Compound  Space group  Functional  Remark  E$_{f}$ [eV/atom]
IrSnO4  Cmmm  DFT-PBE  -  -1.13
Al$_{2}$GaYN$_{4}$  P$\bar{4}$2m  PET-OMAD-S (machine-learned potential)  -  -1.13
Sn$_{3}$SeTe$_{2}$  I4/mmm  DFT-PBEsol  -  -0.32
In2GaSb3  P3m1  SCAN  doubtful: it includes the strain energy of another functional's geometry  -0.15
WReS2Se2  P-6m2  rSCAN  doubtful: it includes the strain energy of another functional's geometry  -0.50
In$_{4}$Ni$_{2}$Lu  Pnma  DFT-PBE  -  -0.26
Al$_{2}$Zr$_{4}$CO  P$\bar{3}$1m  optB88-vdW  doubtful: it includes the strain energy of another functional's geometry  -1.22
Zn2BVAs4  I-4  DFT (LDA)  doubtful: it includes the strain energy of another functional's geometry  0.10